DFT results

HSE06 on r²SCAN+rVV10 geometries predicts that Hf_Zr at the 180° domain wall on (010) in polar orthorhombic ZrO2 (space group Pca2_1) (Pbca-like wall, tetragonal mode reversed, polar layers in registry, charge state 0, defect at (0, 0, 0) in the nonpolar parent cell, one defect per 54 Å² of wall) (remark: not checked against measurements) has a trapping energy of the defect at the domain wall, positive if attractive of 0.002 eV and a magnitude of ΔE between the domains on either side of the wall of 0.001 eV.
PBEsol on r²SCAN geometries gives the three-layer (111) twin lamella in Au (gold) (Fm-3m, cubic) (two-interface total) (remark: not checked against measurements) a planar fault energy of 30.0 mJ/m².
PBEsol with a finer k-mesh on r²SCAN+rVV10 geometries gives a shorted capacitor of polar (Pca21) Hf0.5Zr0.5O2 (111) between Ru(0001) electrodes (6 cation planes thick, ordered alloy, hcp Ru strained to fit the film, abrupt single-domain model, polarization counted from cubic fluorite, with 1/2 O removed for each outermost cation at its top interface, at the top electrode) (remark: the same calculation in r2SCAN+rVV10 missed its lab check; includes any change in the interface's bonding) a ferroelectric modulation of the electron barrier height (polarisation away from minus towards the electrode) of 0.01 eV.
PBEsol ΔSCF on r²SCAN+rVV10 geometries gives a Hf atom (in HfI3; bonded to 3 I, and to 2 O and 2 Ir of the surface) of reacted HfI4 (split into HfI3 (on Ir and O) and I (on Ir)) on Ir(111)-(2×2) with 0.25 ML of O in fcc sites (coverage = 0.98/nm2) (remark: not checked against measurements; other products may be lower; less sure for a transition metal in a compound) a Hf 4f7/2 binding energy shift relative to Hf bonded to 4 I in gas-phase HfI4, with the work function of the adsorbate-free surface added of -2.09 eV.
r²SCAN+rVV10 predicts that the reaction Si-O + HF → Si-F + H-O of one molecule with one Si-O bond in H-free amorphous silicon oxycarbide with 9 at.% C (Si42C10O64 model) (at one 1.68 Å bond picked for a low product, with the attacked Si bonded to 3 O and 1 C, and the leaving O to 2 Si at an angle of 125° to the bond, at the transition state) (remark: the glass is a bond-switching model) has a partial-Hessian imaginary frequency (remaining host atoms fixed) of 256 cm^-1, a distance between the attacked Si and the leaving O of 1.85 Å, a d(Si–F) between the attacked atom and the F from the molecule of 2.05 Å, an internuclear distance r from the transferred H to the F of the attacking molecule of 1.05 Å and an O(leaving)–H(transferred) distance of 1.36 Å.
DFT (r2SCAN) predicts that Ga-doped, O-deficient tetragonal Hf0.5Zr0.5O2 (P42/nmc) with Ga on 12.5% of cation sites and compensating vacancies on 3.12% of O sites (epitaxially strained to the (001) plane of the polar phase at 0% biaxial strain, in its own lowest-energy orientation, single Hf14Zr14Ga4O62 SQS) (remark: the same calculation in r2SCAN+rVV10 missed its lab check; the tetragonal cell is distorted, and is tetragonal only on average) has a ⟨ε^S⟩, static relative permittivity of 26.4, an out-of-plane static permittivity at fixed strain, fourfold axis in plane of 28.3, an ε_min^S (static, smallest principal value) of 19.9, an intermediate principal clamped static permittivity ε^S of 27.8 and a maximum principal value of the clamped static dielectric tensor (constant strain) of 31.4.
LAK on r²SCAN geometries predicts that an In atom (bonded to 5 O; 3.45 Å from the defect) at an O vacancy holding one H (charge -1; as H on metal; the missing O was bonded to 2 In and 2 Ga; nearest metals Ga at 2.0 Å, In at 2.1 Å, In at 2.2 Å, Ga at 2.2 Å and In at 3.5 Å) in non-crystalline In–Ga–Zn oxide with [In]:[Ga]:[Zn] = 3:2:1 (remark: such values missed their lab check, which had only other elements; a learned potential made the glass; metals trap two of the electrons, and in HSE06 such forms are almost never as stable as charge +1) has a C_Q(¹¹⁵In) of -91 MHz.
PBEsol on rescaled r²SCAN geometries gives a free-standing (111) slab, 1.23 nm thick, of CoSi2 (cobalt disilicide) (Fm-3m, cubic) (12 atomic planes, both sides ending in Si 0.77 Å above the adjacent Co plane as cut, ordered Cl overlayer adsorbed on the upper side at 8.2 atoms nm⁻², current in the [1-21] direction at 300 K) (remark: not checked against measurements) a ballistic electrical conductance per unit width with a rigid -0.2 eV shift of the Fermi level of 12.6 G₀/nm, a ballistic electrical conductance per unit width with a rigid -0.1 eV shift of the Fermi level of 12.2 G₀/nm, a ballistic electrical conductance per unit width with a rigid +0.1 eV shift of the Fermi level of 9.83 G₀/nm and a ballistic electrical conductance per unit width with a rigid +0.2 eV shift of the Fermi level of 8.52 G₀/nm.
r²SCAN-D4//ωB97X-D3(BJ) predicts that the gas-phase dissociation Se(OH)(OiPr) → Se(OiPr) + OH (remark: not checked against measurements) has a dissociation energy at 0 K of 2.76 eV.
r²SCAN+rVV10 gives a Cl atom (bonded to Si of the surface) of reacted AlMe2Cl (split into Al (on N), 2 × CH3 (on Si) and Cl (on Si)) on bare (0001)-oriented β-Si3N4 surface (coverage = 0.67/nm2) (remark: the surface is metastable, as it has a lower form; other products may be lower) a Cl(adsorbate)-Si(surface) bond distance of 2.06 Å and a height z (z = 0 at the top heavy atom of the adsorbate-free surface) of 1.6 Å.
LAK on r²SCAN geometries predicts that SiGe (F-43m) with Ga on 1.56% of the Ge sites (3.7×10²⁰ cm⁻³) (ordered alloy, periodic array of neutral dopants, at the undoped r2SCAN lattice, no spin-orbit coupling) (remark: the same calculation in HSE06 missed its lab check) has a conductivity effective mass of the undoped host with the same number of holes in the rigid-band model of 0.314 m₀ and a bare plasma energy for the same number of holes in the rigid bands of the undoped host of 1.27 eV.
RPA@PBEsol//r²SCAN+rVV10 gives H2O adsorbed on bare Al(111) (coverage 0.91 per nm², intact) (remark: not checked against measurements) an E_ads (negative for stable adsorption) of -0.23 eV.